At the GGA-PBEsol level, a neutral O vacancy (site 1 of 2) in Al3GaO6 (R3) (40-atom cell, from the pure elements) shows a defect formation energy of 6.68 eV. At the GGA-PBE level, the neutral Mg vacancy in trirutile MgSb2O6 (36-atom cell, from the pure elements) shows a defect formation energy of 9.65 eV. According to GGA-PBE, the neutral Ti vacancy in ordered Hf0.5Ti0.5W2 (F-43m) (24-atom cell, from the pure elements) has a defect formation energy of 5.74 eV. At the PET-OMat-S (machine-learned potential) level, the neutral P vacancy (next to 2 B) in Al5B2P7 (Cm) (28-atom cell, from the pure elements) shows a defect formation energy of 3.76 eV. At the PET-OMat-S (machine-learned potential) level, the neutral N vacancy (next to 6 Hf) in ordered Hf0.8Ti0.2N (C2/m) (30-atom cell, from the pure elements) shows a defect formation energy of 3.56 eV. At the r²SCAN level, a neutral Te vacancy (next to 3 Sb) in GeSb2Se2Te2 (R3m) (28-atom cell, from the pure elements) (remark: doubtful: it includes the strain energy of another functional's geometry) shows a defect formation energy of 1.51 eV. At the GGA-PBEsol level, a neutral Ge antisite on the Si site in ordered Ge0.5Si0.5O2 (P21) (24-atom cell, from the pure elements) (remark: doubtful) shows a defect formation energy of 3.47 eV. According to GGA-PBEsol, the neutral Mg vacancy in NaMgAs (P4/nmm) (48-atom cell, from the pure elements) has a defect formation energy of 3.08 eV. At the PET-OMAD-S (machine-learned potential) level, the neutral Al vacancy in Nb2CAl MAX phase (32-atom cell, from the pure elements) shows a defect formation energy of 2.72 eV. According to PET-OMat-S (machine-learned potential), the neutral Te vacancy (next to 1 Au and 3 Ga) in AuGaTe2 (P3m1) (36-atom cell, from the pure elements) has a defect formation energy of 1.27 eV. At the r²SCAN level, a neutral H interstitial in CaB3C3 (R3m) (28-atom cell, from the pure elements) shows a defect formation energy of 1.40 eV. At the GGA-PBEsol level, a neutral Fe self-interstitial in C16 Zr2Fe (24-atom cell, Fe-rich) shows a defect formation energy of 0.73 eV. At the GGA-PBE level, the neutral N vacancy (next to 2 Hf and 4 Ti) in ordered Hf0.5Ti0.5N (Pmmn) (32-atom cell, from the pure elements) (remark: doubtful: it includes the strain energy of another functional's geometry) shows a defect formation energy of 3.43 eV. At the PET-OMat-S+D3(BJ) (machine-learned potential) level, the neutral N vacancy (next to 3 Al and 1 Ga) in ordered Ga0.5Al0.5N (P3m1) (32-atom cell, from the pure elements) shows a defect formation energy of 4.42 eV. According to PET-MAD-S 1.6 (machine-learned potential), a neutral C antisite on the N site (site 3 of 3) in Hf8C3N5 (P-1) (32-atom cell, from the pure elements) has a defect formation energy of 2.10 eV. According to GGA-PBEsol, a neutral N self-interstitial in GaAlInN3 (P3m1) (24-atom cell, from the pure elements) has a defect formation energy of 2.95 eV.